DFT results

- TiNi4Al5 in No. 123: r2SCAN meta-GGA heat of formation -0.64 eV per atom
- ordered MgZn1.5Cd0.5Hf in No. 69: HSE06 hybrid DFT (remark: doubtful: it includes the strain energy of another functional's geometry) heat of formation -0.10 eV per atom
- Ti2B in No. 12: rSCAN (remark: doubtful: it includes the strain energy of another functional's geometry) heat of formation -0.58 eV per atom
- ordered Ga0.6Al0.4P0.2As0.8 in No. 8: r2SCAN meta-GGA heat of formation -0.54 eV per atom
- Sn3SiSe5O3 in C2: SCAN+rVV10 (remark: doubtful: it includes the strain energy of another functional's geometry) heat of formation -0.50 eV per atom
- Pt3Cu4 in R3: rev-vdW-DF2 heat of formation -0.09 eV per atom
- Ca3Ag2 in No. 127: vdW-DF-cx (remark: doubtful: it includes the strain energy of another functional's geometry) heat of formation -0.27 eV per atom
- Cs2GeCl4Br2 in No. 139: PET-OMAD-S (machine-learned potential) heat of formation -1.41 eV per atom
- Y2Pd6B in No. 166: HSE06 hybrid DFT (remark: doubtful: it includes the strain energy of another functional's geometry) heat of formation -1.01 eV per atom
- GeSi3C in No. 166: PET-OMat-S (machine-learned potential) heat of formation 0.37 eV per atom
- ordered Rb0.5Li0.5Br in No. 129: r2SCAN meta-GGA heat of formation -1.95 eV per atom
- ordered Al0.5Ga0.5SbO4 in No. 8: DFT-LDA (remark: doubtful: it includes the strain energy of another functional's geometry) heat of formation -2.04 eV per atom